Within PET-OMat-S (machine-learned potential), wurtzite magnesium telluride (P63mc, No. 186) is found to have a mean lattice thermal conductivity at 300 K of 12.02 W/(m K), a lattice thermal conductivity across the c axis at 300 K of 11.50 W/(m K), a lattice thermal conductivity along the c axis at 300 K of 13.05 W/(m K) and a mean lattice thermal conductivity at 300 K with a single isotope of each element of 12.47 W/(m K).

Within SevenNet-l3i5 (machine-learned potential), Ba3TiSn2O9 (P-3m1, No. 164) is found to have a volume of 14.1 Å³ per atom.